KMnRhS₃ (R3m) by r2SCAN, by a search for non-collinear orders -> net magnetisation with non-collinear spins allowed 0.00 μB per formula unit